(0001) face of hexagonal-phase La2O3 after hydroxylation, with OH at an areal density of 10.0 nm⁻², C atom (in C4H12HfN2; bonded to 3 H and N; one of 4 alike) of the adsorbed product of the step O-H* + O-Hf(NMe2)3* → (O)2Hf(NMe2)2* + HNMe2 (earlier: Hf(NMe2)4 binds at O-H and loses NMe2 as HNMe2), coverage = 0.83/nm2 by r²SCAN ΔSCF on r²SCAN+rVV10 geometries (remark: not checked against measurements; one of several forms of this termination; the surface is metastable, as it has a lower form; the product may have lower forms) → initial-state C 1s chemical shift relative to C bonded to 3 H and N in gaseous Hf(NMe2)4, averaged over 8 such sites -0.86 eV
the gas-phase dissociative ionization e⁻ + Se(NHMe)(NEtMe) → Se(NHMe)⁺ + NEtMe + 2 e⁻ by PBE0-D3(BJ)//ωB97X-D3(BJ) (remark: not checked against measurements) → thermochemical onset at 0 K 9.91 eV